Computed values

Task: estimate the ωB97X-D3(BJ) result for gaseous TePh2⁻ (doublet, anion of: diphenyltellurium) (remark: the ion is at best metastable).
Answer: Hirshfeld charge on Te -0.18 e, Hirshfeld charge on each phenyl ligand -0.41 e, Hirshfeld spin population ρ_spin(Te) 0.42 and Hirshfeld spin population on each phenyl ligand 0.29